Simulation summary

crystal & symmetry & functional & wavelength (dip in reflectance) [nm] & reflectance (dip in reflectance) [%] \\
\hline
Bi2 In1 Zr1 & P4/mmm & r²SCAN+rVV10 & 410 & 48 \\
Cd1 Pd2 Pr2 & P4/mbm & r2SCAN & 460 & 46 \\
Cu1 Mg5 Zn4 & P4/mmm & r2SCAN & 500 & 77 \\
Ga5 Ni1 Zr1 & P4/mmm & r2SCAN & 550 & 53 \\
Co1 Rh1 Te4 & P2/m & r²SCAN+rVV10 & 680 & 50 \\
Bi2 In6 Pd1 & P-62m & r²SCAN+rVV10 & 670 & 74 \\
Bi1 S2 Sc4 & Cmcm & r2SCAN & 440 & 32 \\
Mn3 Rh1 Ti4 & Pmmm & r2SCAN & 500 & 49 \\
Al2 Ni5 Sc1 & I4/mmm & r2SCAN & 720 & 54 \\
Y6Rh2Ga & Immm & r2SCAN & 600 & 53 \\
Ge1 Si2 Ti3 Zr3 & P-62m & r2SCAN & 470 & 40 \\
L12 Pt3Zn & Pm-3m & r2SCAN & 630 & 62 \\
Ni2 Sc5 Si1 & I4/mcm & r2SCAN & 480 & 45 \\
Sr2Ir3ZnSn4 & P-4m2 & r2SCAN & 620 & 52 \\
Fe8 Mn1 & I4/mmm & r2SCAN & 410 & 52 \\
Cd1 Ge2 Y2 & P4/mbm & r2SCAN & 700 & 44 \\